Calculations on the elementary step CH3C(CH)N* + O* → CH3C(C)N* + OH* on Mo(321) with harmonic transition-state theory on RPBE//rev-vdW-DF2 yield a lg(kf/s⁻¹) at 200 °C, site-normalised, unit coverages of -0.5, a lg(kf/s⁻¹) at 300 °C, site-normalised, unit coverages of 1.8, a lg(kf/s⁻¹) at 400 °C, site-normalised, unit coverages of 3.4 and a log10 of the reverse rate constant in s⁻¹ at 300 °C, per site at unit coverages of 4.1.
With harmonic transition-state theory on r2SCAN+rVV10//rev-vdW-DF2, we obtain for the reaction AlH(CH3)2Cl* + Cu* → AlH(CH3)Cl* + Cu(CH3)* on Al-terminated θ-CuAl2(001) (remark: the same calculation in rev-vdW-DF2 missed its lab check on barriers; an adsorbate has partly split; the surface itself rearranges; further bonds break past the saddle) a lg(kf/s⁻¹) at 200 °C, site-normalised, unit coverages of 2.6, a lg(kf/s⁻¹) at 300 °C, site-normalised, unit coverages of 4.2 and a lg(kf/s⁻¹) at 400 °C, site-normalised, unit coverages of 5.3.
With harmonic transition-state theory on r2SCAN+rVV10//rev-vdW-DF2, we obtain for the bond scission of adsorbed CNC(CH3)NC that gives CNC(CH2)NC* and H* on ruthenium (0001) (remark: the same calculation in rev-vdW-DF2 missed its lab check on barriers) a log10 k_fwd (s⁻¹) at 200 °C of 5.7, a log10 k_fwd (s⁻¹) at 300 °C of 6.7, a log10 k_fwd (s⁻¹) at 400 °C of 7.5 and a log10 of the reverse rate constant in s⁻¹ at 300 °C, per site at unit coverages of 6.0.
With harmonic transition-state theory on r2SCAN+rVV10//rev-vdW-DF2, we obtain for the reaction NH3* → NH2* + H* on Rh(111) precovered with 4.0 Cl per nm² (1.01 nm² cell) (remark: the same calculation in rev-vdW-DF2 missed its lab check on clean surfaces' barriers; the slab's lower magnetic state isn't used) a log10 k_fwd (s⁻¹) at 200 °C of -2.2, a log10 k_fwd (s⁻¹) at 300 °C of 0.4, a log10 k_fwd (s⁻¹) at 400 °C of 2.2, a log10 of the reverse rate constant in s⁻¹ at 300 °C, per site at unit coverages of 3.7 and a log10 of the reactive sticking coefficient at 300 °C, neglecting site blocking by the layer of -4.6.
Calculations on the reaction Ir(MeCp)(cod)* + O* → Ir(cyclo[C(CH2)CHCHCHCH])(cod)* + OH* on Ir(111) (cod: 1,5-cyclooctadiene) with harmonic transition-state theory on rev-vdW-DF2 (remark: this method missed its lab check on barriers) yield a lg(kf/s⁻¹) at 200 °C, site-normalised, unit coverages of 1.6, a lg(kf/s⁻¹) at 300 °C, site-normalised, unit coverages of 3.5, a lg(kf/s⁻¹) at 400 °C, site-normalised, unit coverages of 4.8 and a log10 of the reverse rate constant in s⁻¹ at 300 °C, per site at unit coverages of -17.1.
Calculations on the bond-breaking step that turns adsorbed CO2 into adsorbed CO plus oxygen adatom on Al/Sc-terminated Al3Sc(111) with harmonic transition-state theory on RPBE//rev-vdW-DF2 yield a log10 k_fwd (s⁻¹) at 200 °C of 13.0, a log10 k_fwd (s⁻¹) at 300 °C of 13.1, a log10 k_fwd (s⁻¹) at 400 °C of 13.1, a log10 of the reverse rate constant in s⁻¹ at 300 °C, per site at unit coverages of -3.1 and a log₁₀ of the surface reaction probability per collision from the gas phase at 300 °C of -2.2.
Calculations on the reaction Ti(N(CH3)2)3(Cp)* → Ti(N(CH3)2)2(Cp)* + N(CH3)2* on Si-terminated C54-TiSi2(111) with harmonic transition-state theory on optB88-vdW//rev-vdW-DF2 (remark: the same calculation in rev-vdW-DF2 missed its lab check on barriers) yield a log10 k_fwd (s⁻¹) at 200 °C of 4.9, a log10 k_fwd (s⁻¹) at 300 °C of 6.3, a log10 k_fwd (s⁻¹) at 400 °C of 7.3, a log10 of the reverse rate constant in s⁻¹ at 300 °C, per site at unit coverages of 0.6 and a log₁₀ of the surface reaction probability per collision from the gas phase at 300 °C of -2.8.
Calculations on SiClCH3* ⟶ SiCH3* + Cl* at the Si-terminated (011) facet of PtSi (lattice constants b < a < c) with harmonic transition-state theory on r2SCAN+rVV10//rev-vdW-DF2 (remark: the same calculation in rev-vdW-DF2 missed its lab check on barriers) yield a log10 k_fwd (s⁻¹) at 200 °C of 10.2, a log10 k_fwd (s⁻¹) at 300 °C of 10.6, a log10 k_fwd (s⁻¹) at 400 °C of 10.9 and a log10 of the reverse rate constant in s⁻¹ at 300 °C, per site at unit coverages of 5.5.
With harmonic transition-state theory on rev-vdW-DF2, we obtain for the reaction AlH2(Cp)* → AlH2* + (Cp)* on Al/Co-terminated CoAl(110) (remark: this method missed its lab check on barriers; the program warned about an electronic state) a log10 k_fwd (s⁻¹) at 200 °C of 6.6, a log10 k_fwd (s⁻¹) at 300 °C of 7.8, a log10 k_fwd (s⁻¹) at 400 °C of 8.7, a log10 of the reverse rate constant in s⁻¹ at 300 °C, per site at unit coverages of 9.3 and a log₁₀ of the surface reaction probability per collision from the gas phase at 300 °C of 0.0.
Calculations on SiI3N(CH3)2(ads) → N(CH3)2(ads) + SiI3(ads) on NbSi2(10-12) with Si termination with harmonic transition-state theory on rev-vdW-DF2 (remark: this method missed its lab check on barriers; only an estimate, as no saddle converged; further bonds break past the saddle) yield a log10 k_fwd (s⁻¹) at 200 °C of 12.0, a log10 k_fwd (s⁻¹) at 300 °C of 12.2, a log10 k_fwd (s⁻¹) at 400 °C of 12.3, a log10 of the reverse rate constant in s⁻¹ at 300 °C, per site at unit coverages of 0.6 and a log₁₀ of the surface reaction probability per collision from the gas phase at 300 °C of 0.0.
With harmonic transition-state theory on optB88-vdW//rev-vdW-DF2, we obtain for the reaction Me-amd* + NH3* → HMe-amd* + NH2* on Ni(111) (HMe-amd: N,N'-dimethylacetamidine, Me-amd: N,N'-dimethylacetamidinate) (remark: the same calculation in rev-vdW-DF2 missed its lab check on barriers) a lg(kf/s⁻¹) at 200 °C, site-normalised, unit coverages of 3.2, a lg(kf/s⁻¹) at 300 °C, site-normalised, unit coverages of 4.4, a lg(kf/s⁻¹) at 400 °C, site-normalised, unit coverages of 5.3 and a log10 of the reverse rate constant in s⁻¹ at 300 °C, per site at unit coverages of 9.8.
With harmonic transition-state theory on rev-vdW-DF2, we obtain for the reaction CH3CH2CH* → CH3CH2C* + H* on Si-terminated ZrSi2(021) (axes c < a < b) (remark: this method missed its lab check on barriers) a log10 k_fwd (s⁻¹) at 200 °C of 6.5, a log10 k_fwd (s⁻¹) at 300 °C of 7.6, a log10 k_fwd (s⁻¹) at 400 °C of 8.4 and a log10 of the reverse rate constant in s⁻¹ at 300 °C, per site at unit coverages of 4.2.
Calculations on the Si2H6* + I* -> SiH3SiH2* + HI* step on the Si-terminated Mo3Si(110) slab with harmonic transition-state theory on optB88-vdW//rev-vdW-DF2 (remark: the same calculation in rev-vdW-DF2 missed its lab check on barriers; an adsorbate has partly split) yield a lg(kf/s⁻¹) at 200 °C, site-normalised, unit coverages of -1.1, a lg(kf/s⁻¹) at 300 °C, site-normalised, unit coverages of 1.6, a lg(kf/s⁻¹) at 400 °C, site-normalised, unit coverages of 3.4 and a log10 of the reverse rate constant in s⁻¹ at 300 °C, per site at unit coverages of 6.9.
Calculations on the reaction Hf(N(CH3)2)2(NH2)* → Hf(HN(CH3)2)(N(CH3)2)(NH)* on Hf/N-terminated HfN(100) with harmonic transition-state theory on rev-vdW-DF2 (remark: this method missed its lab check on barriers; the program warned about an electronic state) yield a log10 k_fwd (s⁻¹) at 200 °C of 3.6, a log10 k_fwd (s⁻¹) at 300 °C of 5.5, a log10 k_fwd (s⁻¹) at 400 °C of 6.9 and a log10 of the reverse rate coefficient in s⁻¹ at 300 °C of 8.4.
With harmonic transition-state theory on r2SCAN+rVV10//rev-vdW-DF2, we obtain for the reaction CO* → C* + O* on Ni/Si-terminated NiSi(111) precovered with 13.0 Si per nm² (in-plane cell area 1.16 nm²) (remark: the same calculation in rev-vdW-DF2 missed its lab check on clean surfaces' barriers; the surface itself rearranges) a log10 k_fwd (s⁻¹) at 200 °C of 5.5, a log10 k_fwd (s⁻¹) at 300 °C of 6.7, a log10 k_fwd (s⁻¹) at 400 °C of 7.5, a log10 of the reverse rate constant in s⁻¹ at 300 °C, per site at unit coverages of -4.3 and a log₁₀ of the surface reaction probability per collision from the gas phase at 300 °C of -7.5.
With harmonic transition-state theory on optB88-vdW//rev-vdW-DF2, we obtain for the reaction Ti(cyclo[CCHCHCHCH])(N(CH3)2)3* → Ti(N(CH3)2)3* + cyclo[CCHCHCHCH]* on Al-terminated γ-TiAl(110) (remark: the same calculation in rev-vdW-DF2 missed its lab check on barriers; a lower path, on which other bonds change too, may exist; the barrier may be too low, as DFT didn't follow the whole path) a log10 k_fwd (s⁻¹) at 200 °C of 5.7, a log10 k_fwd (s⁻¹) at 300 °C of 6.8, a log10 k_fwd (s⁻¹) at 400 °C of 7.6 and a log10 of the reverse rate constant in s⁻¹ at 300 °C, per site at unit coverages of 2.7.